Computed values

Formula; System; Theory; Result
aqueous [MoO(C3H2O4)(OH)(H2O)2]; "distorted octahedral, doublet, ligand bound by 2 carboxyl O; ligand, in any protonation state: malonate"; ωB97M-V/SMD//B3LYP-D4 with no outer waters; "E_HOMO -9.405 eV; energy of the lowest unoccupied molecular orbital (which may be diffuse) -0.506 eV; ΔG_solv (implicit solvent) -183.6 kJ/mol; total dipole μ_tot 13.90 D"
[Ga(C5H7O2)2(H2O)2]⁺(aq); "octahedral, singlet, ligand bound by 4 carbonyl O; ligand, in any protonation state: acetylacetonate"; ωB97M-V/SMD//B3LYP-D4 with no outer waters; "E_HOMO -9.239 eV; energy of the lowest unoccupied molecular orbital (which may be diffuse) 0.296 eV; ΔG_solv (implicit solvent) -254.9 kJ/mol; μ (center-of-mass origin) 7.90 D"
aqueous [Fe(CH2N5)(CH3N5)(OH)2(H2O)2]; "octahedral, sextet, ligand bound by 2 ring N, protonated at ring N; ligand, in any protonation state: 5-aminotetrazolate"; ωB97M-V/SMD//B3LYP-D4 with no outer waters; "E_HOMO -8.671 eV; energy of the lowest unoccupied molecular orbital (which may be diffuse) -0.616 eV; ΔG_solv (implicit solvent) -203.5 kJ/mol; total dipole μ_tot 17.46 D"
aqueous [Pd(SO4)(OH)(H2O)2]⁻ ion; "square planar, singlet, ligand bound by 1 sulfuryl O; ligand, in any protonation state: sulfate"; ωB97M-V/SMD//B3LYP-D4 with no outer waters; "E_HOMO -9.511 eV; energy of the lowest unoccupied molecular orbital (which may be diffuse) 0.187 eV; ΔG_solv (implicit solvent) -395.6 kJ/mol; μ (center-of-mass origin) 19.69 D"
aqueous-phase [In(C2H4NO2)3]; "distorted octahedral, singlet, ligand bound by 3 amine N and 3 carboxyl O; ligand, in any protonation state: glycinate"; ωB97M-V/SMD//B3LYP-D4 with no outer waters; "E_HOMO -10.080 eV; energy of the lowest unoccupied molecular orbital (which may be diffuse) 0.460 eV; ΔG_solv (implicit solvent) -266.7 kJ/mol; total dipole μ_tot 13.56 D"
[Ba(C6H5O2)(H2O)8]⁺(aq); "capped square antiprismatic, singlet, ligand bound by 1 phenolic O, protonated at phenolic O; ligand, in any protonation state: catecholate"; ωB97M-V/SMD//B3LYP-D4 with no outer waters; "E_HOMO -7.488 eV; energy of the lowest unoccupied molecular orbital (which may be diffuse) 0.286 eV; ΔG_solv (implicit solvent) -362.3 kJ/mol; μ (center-of-mass origin) 16.95 D"
[Co(C3H4N2)3(H2O)3]2+ in water; "octahedral, quartet, ligand bound by 3 ring N, protonated at ring N ×3; ligand, in any protonation state: imidazole"; ωB97M-V/SMD//B3LYP-D4 with no outer waters; "E_HOMO -9.176 eV; energy of the lowest unoccupied molecular orbital (which may be diffuse) 0.549 eV; ΔG_solv (implicit solvent) -694.4 kJ/mol; μ (center-of-mass origin) 7.72 D"
[Au(C2H4NO2)2]⁺(aq); "square planar, singlet, ligand bound by 2 amine N and 2 carboxyl O; ligand, in any protonation state: glycinate"; ωB97M-V/SMD//B3LYP-D4 with no outer waters; "E_HOMO -10.879 eV; energy of the lowest unoccupied molecular orbital (which may be diffuse) -1.447 eV; ΔG_solv (implicit solvent) -393.2 kJ/mol; μ (center-of-mass origin) 0.01 D"